- TlBCl4 (P-1), compare: structure: PBE against the same structure PBE energy relative to the lower-energy structure reported in the trial 38 meV atom⁻¹
- ZrCuZn (Imma), compare: structure: PBE against the same structure PBE energy relative to the lower-energy structure reported in the trial 50 meV atom⁻¹
- Bi2O3 (Iba2), compare: structure: PBE against the same structure PBE energy relative to the lower-energy structure reported in the trial 22 meV atom⁻¹
- alpha-NaFeO2-type SrHfN2, compare: structure: PBE against the same structure PBE energy relative to the lower-energy structure reported in the trial 25 meV atom⁻¹